Simulation summary

compound; symmetry; functional; lattice energy [kJ mol⁻¹]
VBr5; Pmmn; r²SCAN+D4; 68.3